Calculated properties

HSE06 ΔSCF on r2SCAN geometries predicts that B_N–H_i in hexagonal boron nitride (at the measured lattice, charge +1, atom: B with 1 H at 1.29 Å, 2 N at 1.40 Å and 1 B at 1.84 Å, bonded to the defect's own B) (remark: such values missed their lab check, which had only other elements) has a B 1s core-level shift relative to the perfect crystal of 1.72 eV.